Simulation summary

Calculations on Fe8Sn in I4/mmm with DFT (PBEsol) yield a ΔH_f of 0.07 eV/atom.
With HISS, we obtain for the HfTi2Ga2(100) surface in P4/mbm (7.2 Å thick layer) a work function of 4.08 eV.
Calculations on the Sc2PdGa3(10-10) surface in P63/mmc (4.6 Å thick layer) with r2SCAN meta-GGA yield a specific surface energy of 1.27 J/m².
With r2SCAN meta-GGA, we obtain for a neutral Ga vacancy defect (site 3 of 6) in Ga6NAs4Sb in Cm (36-atom host supercell) a N(E) within ~0.4 eV of E_F of 0.112 states/eV per atom.
With rev-vdW-DF2+SOC, we obtain for the chromium diarsenide(100) surface in C2/m (3.8 Å thick layer) a N(E) within ~0.2 eV of E_F of 0.535 states/eV per atom, a max. atomic spin moment m_s of 1.902 μ_B and a maximum on-site orbital magnetic moment (absolute value) of 0.005 μ_B.
With r2SCAN+rVV10, we obtain for an As dopant on a Se site (site 2 of 4) in Mo2CrS2Se4 in P3m1 (1 of 16 replaced) (remark: doubtful) a substitution energy of 0.68 eV.
With DFT (PBEsol), we obtain for the SrRh2O6(11-20) surface in P-31m (7.8 Å thick layer) (remark: doubtful) a specific surface energy of 1.11 J/m².
Calculations on the Y4IrAg3(110) surface in P4/mmm (12.4 Å thick layer) with HSE06 hybrid DFT yield a computed E_g of 0.00 eV.